Calculated properties

Formula & Symmetry & System & Theory & Remark & Result & lab value \\
\hline
LiBaSb & P63/mmc & at 600 K & r²SCAN+rVV10 & - & lattice contribution to the thermal conductivity parallel to a 1.6 W m-1 K-1; κ_L,b 1.6 W m-1 K-1; c-axis lattice thermal conductivity 1.5 W m-1 K-1 & - \\
Ti2AlC & R3m & - & DFT-r2SCAN & - & resistivity at 300 K with current parallel to a 9.9 uOhm cm; resistivity ρ_c at T = 300 K 90 uOhm cm & Ti2AlC (P63/mmc): resistivity = 23 μΩ cm (300 K), resistivity = 39 μΩ cm (300 K) \\
BaYBSe4 & P21/m & - & r²SCAN and r²SCAN+rVV10 & has imaginary modes & electronic contribution to the dielectric constant 6.22; refractive index n 2.49; birefringence δ 0.127; sub-gap reflectivity R 0.183; electronic polarizability 26.5 Å³ per formula unit; frequency of the highest polar LO mode 584 1/cm & - \\
orthorhombic MgCa₂BaSe₄ & Cmcm & - & r²SCAN+rVV10 & has imaginary modes & phonon ω_min (imaginary modes negative) -30 1/cm; phonon cut-off frequency ν_max 345 1/cm; ω_LO,max at Γ 345 1/cm & - \\
cubic Ir₆Sr₄O₁₉ & I23 & - & DFT-r2SCAN & - & average on-site harmonic force constant for strontium 79 N/m; average on-site harmonic force constant for iridium 625 N/m; average on-site harmonic force constant for oxygen 210 N/m & - \\
cubic HfCa₆S₈ & Fm3̄m & hole carriers & HSE06 + spin-orbit coupling & - & thermopower S with 1e+18 carriers/cm³ at 300 K 563 uV/K; thermopower S with 1e+19 carriers/cm³ at 300 K 366 uV/K; thermopower S with 1e+20 carriers/cm³ at 300 K 182 uV/K; thermopower S with 1e+21 carriers/cm³ at 300 K 70 uV/K & - \\
Zr3Sn2S8 & C2/m & electrons & HSE06 + spin-orbit coupling & - & (S²σ/τ)_max at T = 300 K 6.6 ×10¹⁰ W/(m K² s); (S²σ/τ)_max at T = 600 K 19 ×10¹⁰ W/(m K² s); (S²σ/τ)_max at T = 900 K 31 ×10¹⁰ W/(m K² s) & - \\
tetragonal SnCrPtO₆ & P4₂nm & at 600 K & DFT-r2SCAN & - & intragrain lattice thermal conductivity along a for a grain size of 100 nm 7.2 W m-1 K-1; lattice thermal conductivity along the b axis within a single 100 nm grain 7.2 W m-1 K-1; c-axis κ_ph within one 100 nm crystallite 6.5 W m-1 K-1 & - \\